crystal; symmetry; system; functional; result
S₂Te; R3̄m; -; optB86b-vdW; "D_calc 4.26 g/cm³; energy above the convex hull of competing phases 32 meV/atom"
Cu3Au-type Ir₃Zr; -; -; r²SCAN; calculated band gap 0.0 eV
C₄Zr₅; R3̄m; (0001) surface plane; r²SCAN; E_ad of F using r²SCAN -2.938 eV
Ca₃Ga₄O₉; P1̄; -; HSE06; heat of formation -2.4 eV per atom
Ge₂Te₃; P3̄1m; -; rev-vdW-DF2; "D_calc 5.94 g/cm³; energy above the convex hull of competing phases 54 meV/atom; DOS at E_F 0.44 per eV per atom"
Mg₂Ni₂O₉Ta₂; P3̄c1; -; r2SCAN+U+rVV10; "maximum local magnetic moment 1.71 Bohr magnetons; magnetisation μ_0M 0.00 T; energy gain of the FM state over the most stable alternative spin configuration -3 meV per magnetic atom"
BBeLiO₃; P2₁/c; -; r2SCAN+rVV10; B_0 102 GPa
tetragonal BMo; -; (001) surface plane, slab: large; RPBE; CH₃ adsorption energy (RPBE) 0.61 eV
C₅MoZr₄; R3̄m; temperature: 1600; PET-MAD, by classical dynamics; average coefficient of linear thermal expansion between 300 K and 1600 K from MD simulations using a universal machine-learning potential 7.8 ×10⁻⁶ K⁻¹
CeHf₅O₃₆Sr₂₄; P3̄; (112̄0) surface plane; r²SCAN; surface energy per unit area 0.8 J/m2
Ba₃O₄Zn; R3̄c; (0001) surface plane; r²SCAN; surface energy per unit area 0.5 J/m2
Ag₈Al₇Cd₁₆HfO₃₂; I4̄2m; -; r²SCAN; "shear elastic modulus 20 GPa; modulus of elasticity 56 GPa"
C₃N₈O₆; P2₁2₁2; -; r2SCAN+rVV10; "D_calc 2.01 g/cm³; energy above the convex hull of competing phases 919 meV/atom; atomization energy per atom 4.46 eV per atom"
In₄K; I4/mmm; face: (0 0 1); r2SCAN+rVV10, with faces that a learned potential relaxed and DFT didn't; E_form of a 5 nm particle from MLFF-relaxed slabs not re-relaxed in DFT -0.101 eV per atom
Ag₂GeHgS₂Te₂; C2; Ag self-interstitial; the study of a defect (r2SCAN+rVV10, against HSE06's band edges); "formation energy of the defect with the Fermi level at mid-gap, under growth conditions that favour it 0.56 eV; formation energy of the interstitial with the Fermi level at midgap, referenced to the pure element 0.56 eV"
Nb7Ga24Pb; P4/mmm; -; r²SCAN; calculated band gap 0.0 eV
InO₄V; Cmcm; -; r2SCAN+rVV10; "electron polaron level below the CBM 1.40 eV; self-trapping energy of the electron polaron 0.48 eV; depth of the self-trapped electron level on V 1.40 eV"
chalcopyrite CdSnP2; I-42d; -; the study of doping limits (r2SCAN+rVV10, against HSE06's band edges); "n-type Fermi-level limit below E_C -0.28 eV; p-type pinning level E_pin − E_VBM 0.13 eV"
CdCu₂GeS₂Se₂; C2; -; HSE06 with spin-orbit coupling where it matters, averaged at 300 K, over all directions; average hole effective mass (HSE06) 0.67 m_0
FeSb₂Se₄; R3̄m; -; r2SCAN+rVV10; "sliding barrier ΔE_slide 1.79 meV Å⁻²; interlayer slip barrier (harder-to-shear interface if there are two) 1.79 meV Å⁻²"
WTe3O12; P-1; (001) surface; r²SCAN; ΔE_H* (anion site) -2.33 eV
Hf₃N₈Zr₅; R3̄m; -; r²SCAN; net magnetization 0.0 μB/atom
AlHfPt; Pnma; -; r²SCAN; average volume per atom 17 Å3/atom
As₄CdIn₄S; R3m; -; r²SCAN; "shear elastic modulus 26 GPa; modulus of elasticity 69 GPa"